## MFM capacitor at V = 0 (film: Pca21 Hf0.5Zr0.5O2 (001), both electrodes: W (110)), 8 cation planes thick, ordered alloy, bcc W strained to fit the film, abrupt single-domain model, polarization counted from cubic fluorite, with W in place of all the outermost cations and 1 O added for each outermost cation at its top interface, polarized toward the top interface, at the interface that the polarization points away from
r²SCAN+rVV10 results
remark: not checked against measurements
areal density of contacts from the film's O to the electrode's W: 18.9 per nm²
shortest length of contacts from the film's O to the electrode's W: 2.07 Å
mean length of contacts from the film's O to the electrode's W: 2.18 Å
areal density of contacts from the film's Zr to the electrode's W: 13.9 per nm²
shortest length of contacts from the film's Zr to the electrode's W: 2.94 Å
mean length of contacts from the film's Zr to the electrode's W: 3.40 Å

## Y–O bond cleavage in Y(OH)2(H2O)-OY(OH)2(H2O) (a cluster model of Y2O3) by H2O2 in aqueous solution with the reagent's O–O bond left intact, extra explicit waters: 3, etchant: 1 M, path: new group binds to the metal first
PBE0-D3(BJ)/SMD//B3LYP-D4 results
remark: this method missed its lab check; includes the metal's uptake of water; the metal may hold too few waters; forms with a further bridge, which can be much lower, were left out
Gibbs energy of the product complex relative to the separated reactants (25 °C): -47.8 kJ/mol

## reaction MoCp(CO)2(NO)* → Mo(CO)2(NO)* + (Cp)* on Mo(110) precovered with 4.6 H per nm², slab area 1.75 × 10⁻¹⁴ cm² per cell
rev-vdW-DF2 results
remark: DFT didn't follow the whole path
Mo-C distance in the transition state (breaking bond): 2.30 Å
magnitude of the transition state's imaginary frequency (rigid slab): 70 cm-1
net Bader charge on the adsorbate in the transition state: -2.84 e
zero-point correction to the forward barrier: -0.13 eV

## tetragonal (P42/nmc) ZrO2 doped with 6.25 at.% Si (cation basis), epitaxially strained to the (111) plane of the polar phase at +2% biaxial strain, in its own lowest-energy orientation, single Zr30Si2O64 SQS
r²SCAN results
remark: not checked against measurements; the tetragonal cell is distorted, and is tetragonal only on average
mean optical permittivity: 4.90

## vapor-phase exchange reaction of TaF5 with SiH3N(CH3)2 yielding Ta(N(CH3)2)F4 and SiH3F
PBE0-D3(BJ)//ωB97X-D3(BJ) results
remark: not checked against measurements
activation enthalpy at 298 K (from separated reactants, singlet path): -19.6 kJ/mol

## I-atom loss on electron ionization of gaseous CClI2 (products: CClI⁺ + I + 2 e⁻)
ωB97M-V//ωB97X-D3(BJ) results
remark: not checked against measurements
thermochemical threshold energy at 0 K: 10.30 eV

## bare W(110), reaction [C4H10O3P]H* + Hf(NMe2)4 → [C4H10O3P]Hf(NMe2)3* + HNMe2 (Hf(NMe2)4 = tetrakis(dimethylamido)hafnium) at a full inhibitor layer of butylphosphonic acid (bound by BuPO3H2 → PC4H10O3* + ½ H2; 5.4 per nm²), 1.48 nm² cell, gas at 10 Pa
transition-state theory on optB88-vdW//r²SCAN+rVV10 results
remark: not checked against measurements; from a constrained structure, not a true saddle; with estimated vibrations
Arrhenius activation energy of the reaction from the adsorbed state (250 °C): 5.06 eV
log10 of the rate constant of the reaction from the adsorbed state in s⁻¹ (250 °C): -40.2
log10 of the reaction probability per collision (250 °C): -51.1

## bare alpha-Al2O3 (0001), Si atom (in C6H16NSi; bonded to 2 H and N, and to O of the surface) of reacted SiH3(NiPr2) (split into C6H16NSi (on Al and O) and H (on Al)), adsorption density 0.73 nm⁻²
r²SCAN on r²SCAN+rVV10 geometries results
remark: other products may be lower
Bader charge of Si (ground state): 2.83 e
Bader charge of Si (with the core hole, counting its charge): 2.31 e
adsorbate's gain of Bader electrons with the core hole (which overstates the charge transfer): 0.33

## zincblende AlN with 41.7% Sc cation substitution, zero stress, one Al28Sc20N48 special quasirandom structure (SQS)
LDA results
remark: not checked against measurements
energy relative to the wurtzite phase: 51.7 meV per formula unit

## gaseous ZnEt2(AsH3), name: (arsine)diethylzinc
r²SCAN-D4//ωB97X-D3(BJ) results
remark: not checked against measurements
vertical ionization energy: 7.91 eV
adiabatic ionization energy: 7.28 eV

## bare Si(100), with buckled dimers (p(2×2)), Al atom (bonded to 3 Cl, and to Si of the surface) of intact adsorbed AlCl3, coverage 0.85 per nm²
r²SCAN ΔSCF on r²SCAN+rVV10 geometries results
remark: not checked against measurements
core-level Al 2p3/2 binding-energy shift (relative to Al bonded to 3 Cl in gaseous AlCl3): -2.65 eV
initial-state part of the Al 2p3/2 shift (relative to Al bonded to 3 Cl in gaseous AlCl3): -0.22 eV
final-state (screening) part of the Al 2p3/2 shift (relative to Al bonded to 3 Cl in gaseous AlCl3): -2.43 eV

## loss of Cl⁻ from SnF2Cl on gas-phase electron attachment to leave neutral SnF2
CCSD(T)//ωB97X-D3(BJ) results
remark: not checked against measurements
thermochemical threshold energy at 0 K: -2.03 eV

## Si substituting for Ti at the asymmetric 82° grain boundary (-1 3 -2)/(-1 0 1) in C54 TiSi2, lowest arrangement found, 4.97 antisite atoms per nm², with a the shortest axis and c the longest
LAK + Landauer transport results
remark: the same calculation in r2SCAN missed its lab check on pure metals' clean boundaries
specific resistance: 2.51 fΩ m²
mean electron reflection probability (incident from the (-1 3 -2) grain): 61.3 %
mean electron reflection probability (incident from the (-1 0 1) grain): 62.1 %
Landauer conductance per area: 0.2456 ×10¹⁵ S/m²

## low quartz (silicon(IV) oxide), boron-on-silicon substitution neighboring a boron-on-silicon substitution (BSi–BSi), q = -1, S = 1/2, approximately C1 symmetry
PBEsol on HSE06 geometries results
net spin on all the B atoms: -0.02 electrons
net spin on all the O atoms: 1.01 electrons
net spin on all the Si atoms: 0.01 electrons

## bilayer of α-In2Se3-type Ga2Se3 (fourfold side down) on α-In2Se3-type Ga2Se3 (fourfold side up) in AcBbA BaAcB stacking, stacking order: bottom → top, anions: uppercase
rev-vdW-DF2 results
remark: not checked against measurements
valence band maximum relative to the vacuum above: -6.174 eV
conduction band minimum relative to the vacuum above: -5.475 eV

## BCl3 adsorption complex on clean Ir(111), 0.98 intact molecules per nm²
vdW-DF2 results
remark: the same calculation in r2SCAN+rVV10 missed its lab check; at best metastable, as a reacted form is lower in r2SCAN+rVV10
adsorption energy (negative if bound): -0.38 eV

## t-phase HfO2 (space group P42/nmc) with 12.5 cation% La and 12.5 cation% Nb, zero stress, one Hf24La4Nb4O64 special quasirandom structure (SQS)
r²SCAN+rVV10 results
mean Bader charge of La: 2.16 e
mean Bader charge of Hf: 2.74 e
mean Bader charge of Nb: 2.83 e
mean Bader charge of O: -1.34 e

## elementary step CH3CHC* → CH2CHC* + H* on the Si-terminated (011) surface of PtSi (axes b < a < c)
harmonic transition-state theory on RPBE//rev-vdW-DF2 results
remark: the surface itself rearranges
log10 of the forward rate constant in s⁻¹ (200 °C): -0.3
log10 of the forward rate constant in s⁻¹ (300 °C): 1.9
log10 of the forward rate constant in s⁻¹ (400 °C): 3.4

## Nb (Im-3m), Zn on Nb's site
r²SCAN + defect scattering theory results
residual resistivity in the dilute limit: 4.30 μΩ cm per at.%

## gaseous IrCl2(NH2), name: amidodichloroiridium
binary-encounter-Bethe (BEB) theory on Hartree-Fock orbitals with an ωB97M-V threshold results
remark: not checked against measurements; Hartree-Fock's electronic state may differ from DFT's
total electron-impact ionization cross section at 70 eV: 14.1 Å²
total electron-impact ionization cross section at 100 eV: 13.7 Å²
total electron-impact ionization cross section at 200 eV: 11.0 Å²
total electron-impact ionization cross section at 500 eV: 6.48 Å²
total electron-impact ionization cross section at 1000 eV: 3.93 Å²

## HCHO adsorbed on hydroxylated anatase TiO2(001), with 4.7 terminal OH per nm², coverage 0.78 per nm², intact
r²SCAN+rVV10 results
remark: not checked against measurements; the real surface's reconstruction is left out; at best metastable, as a reacted form is lower in r2SCAN+rVV10
adsorption energy (negative if bound): -0.59 eV

## free-standing (111) slab of polar orthorhombic (Pca21) HfO2 with 5 cation layers, P along c, 1 Cl⁻ added to the P+ surface and 1 H⁺ to the P− surface per 45 Å²
r²SCAN+rVV10 results
remark: not checked against measurements
mean bond length of Cl bound to 2 cations (at the polarization's positive face): 2.70 Å
mean Bader charge of Cl bound to 2 cations (at the polarization's positive face): -0.69 e
mean bond length of O bound to 2 cations (at the polarization's positive face): 1.99 Å
mean Bader charge of O bound to 2 cations (at the polarization's positive face): -1.26 e
mean bond length of O bound to 3 cations (at the polarization's positive face): 2.15 Å
mean Bader charge of O bound to 3 cations (at the polarization's positive face): -1.32 e

## V_O near the a-HfO2/a-Al2O3 interface, a-HfO2 side, 0.5 Å from interface 2, local coordination 1 Al + 3 Hf
TASK results
remark: one site in one model; a metastable level in HSE06; the same calculation in HSE06 missed its lab check
transition level above valence band of amorphous HfO2 (+1/0): 3.26 eV
transition level above valence band of amorphous HfO2 (0/-1): 3.88 eV

## second intermediate in the aqueous cleavage of the Ge-Ge bond of Ge(GeH3)(SiH3)(OH)-GeH3 (a cluster model of SiGe) by HF2⁻, 3 further explicit waters, etchant at 1 mol/L, direct path with no adduct; at this point: with the bond broken and a new group on the center
ωB97M-V/SMD//B3LYP-D4 results
intrinsic atomic orbital charge on the central Ge: 0.96 e
intrinsic atomic orbital charge on the leaving Ge: -0.40 e